According to a mean-field microkinetic model on optB88-vdW//rev-vdW-DF2 (worse than guessing on published processes), thermal ALD of W on W(110) from WO2Cl2, then NH3, then H2 (doses: 10 Pa for 2 s then 100 Pa for 10 s then 100 Pa for 10 s, with 5 s purges) (remark: this model missed its lab check; saturation is unsure, as dense layers rebuild the surface; no growth of W; that may be false, as this functional puts deposition too far uphill) has a net W GPC at 100 °C of 0.00 atoms/nm², a net W GPC at 200 °C of 0.00 atoms/nm², a net W GPC at 300 °C of 0.00 atoms/nm² and a net W GPC at 400 °C of 0.00 atoms/nm².